Calculations on an O atom (bonded to 1 In, 1 Ga and 1 Zn; 3.28 Å from the defect) at an O vacancy holding one H (charge +1; as H on metal; the missing O was bonded to 1 In, 2 Ga and 1 Zn; nearest metals Ga at 1.9 Å, Zn at 2.1 Å, In at 2.3 Å, Ga at 2.5 Å and Ga at 2.9 Å) in amorphous InGaZnO4 with HSE06 on r²SCAN geometries (remark: such values missed their lab check; a learned potential made the glass; the sign means little, as η is near 1) yield a ¹⁷O NMR quadrupolar coupling parameter C_Q of 4.96 MHz.
Calculations on an O atom (bonded to 1 In and 2 Ga at 1.86 to 2.12 Å) in amorphous indium gallium zinc oxide with an atomic ratio of In:Ga:Zn = 2:1:1 (sample 2, generated by quenching, no defect introduced) with DFT (r2SCAN) (remark: such values missed their lab check; a learned potential made the glass) yield a ¹⁷O NMR quadrupolar coupling parameter C_Q of 5.70 MHz and an EFG tensor asymmetry of 0.22.
With HSE06 on r²SCAN geometries, we obtain for an O atom (bonded to 2 In and 1 Ga; 2.50 Å from the defect) at an O vacancy holding one H (charge -1; as H on metal; the missing O was bonded to 4 In; nearest metals In at 2.1 Å, In at 2.3 Å, In at 2.3 Å, In at 2.6 Å and Ga at 3.1 Å) in amorphous ternary oxide containing indium and gallium in a mole ratio of 1 to 1 (remark: such values missed their lab check; a learned potential made the glass; it may ionize in a larger cell; metals trap two of the electrons, and in HSE06 such forms are almost never as stable as charge +1) a ¹⁷O NMR quadrupolar coupling parameter C_Q of 4.83 MHz.
Calculations on an O atom (bonded to 2 In and 1 Ga at 1.86 to 2.27 Å) in amorphous indium gallium zinc oxide with an atomic ratio of In:Ga:Zn = 2:2:1 (sample 6, generated by quenching, no defect introduced) with HSE06 on r²SCAN geometries (remark: such values missed their lab check; a learned potential made the glass) yield a ¹⁷O NMR quadrupolar coupling parameter C_Q of 5.29 MHz.
Calculations on an O atom (bonded to 1 In, 1 Ga and 1 Zn at 1.81 to 2.11 Å) in amorphous indium gallium zinc oxide with an atomic ratio of In:Ga:Zn = 1:3:2 (sample 2, generated by quenching, no defect introduced) with DFT (r2SCAN) (remark: such values missed their lab check; a learned potential made the glass) yield a ¹⁷O NMR quadrupolar coupling parameter C_Q of 2.84 MHz and an EFG tensor asymmetry of 0.66.
Calculations on an O atom (bonded to 3 In; 2.76 Å from the defect) at an O vacancy holding one H (charge -1; as H on metal; the missing O was bonded to 3 In and 1 Ga; nearest metals In at 2.2 Å, In at 2.2 Å, Ga at 2.6 Å, In at 2.9 Å and In at 3.0 Å) in amorphous indium gallium zinc oxide with an atomic ratio of In:Ga:Zn = 4:1:1 with DFT (r2SCAN) (remark: such values missed their lab check; a learned potential made the glass; metals trap two of the electrons, and in HSE06 such forms are almost never as stable as charge +1; includes a lasting rearrangement of the glass) yield a ¹⁷O NMR quadrupolar coupling parameter C_Q of 3.85 MHz and an EFG tensor asymmetry of 0.66.
With LAK on r²SCAN geometries, we obtain for an O atom (of a hydroxyl; neighbours Zn at 1.96 Å (which has 3 O), In at 2.08 Å (6 O); H at 0.970 Å; 0.97 Å from the defect) at an O vacancy holding two H (charge +2; as one H on metal and a hydroxyl; the missing O was bonded to 3 In and 1 Zn; nearest metals In at 2.0 Å, Zn at 2.1 Å, In at 2.3 Å, In at 2.7 Å and Ga at 3.1 Å) in amorphous In-Ga-Zn oxide (In:Ga:Zn = 4:2:3) (remark: such values missed their lab check; a learned potential made the glass) a ¹⁷O NMR quadrupolar coupling parameter C_Q of -6.85 MHz and an EFG tensor asymmetry of 0.54.
Calculations on an O atom (neighbours In at 2.10 Å (which has 5 O), In at 2.17 Å (5 O), In at 2.27 Å (5 O), In at 2.39 Å (6 O); 2.72 Å from the defect) at an O vacancy (charge 0; the missing O was bonded to 4 In; nearest metals In at 2.0 Å, In at 2.0 Å, In at 2.4 Å, In at 2.7 Å and In at 4.0 Å) in amorphous In2O3 with HSE06 on r²SCAN geometries (remark: such values missed their lab check; a learned potential made the glass; it may ionize in a larger cell) yield a ¹⁷O NMR quadrupolar coupling parameter C_Q of 3.30 MHz and an EFG tensor asymmetry of 0.42.